Computed values

PBE run on Hf2Sn2TeS3Se4, sheet finished: E_mix (reference: HfSnS2Se2 and HfSnTe2Se2 sheets of the same type) = -3.341 meV atom⁻¹
WC run on Hf2Sn2Te3SSe4, sheet (remark: doubtful: it includes the strain energy of another functional's geometry) finished: E_mix (reference: HfSnS2Se2 and HfSnTe2Se2 sheets of the same type) = 1.603 meV atom⁻¹